DFT results

Crystal; Space group; Theory; Formation energy from the elements [eV/atom]
LaMg2; P63/mmc; DFT (r2SCAN); -0.14
beryllium polyphosphate; P6/mcc, hexagonal; r2SCAN+rVV10; -2.47
VCoSi; Pnma, orthorhombic; DFT (PBE); -0.60
BaZnH₄; P2₁/m, monoclinic; DFT (r2SCAN); -0.42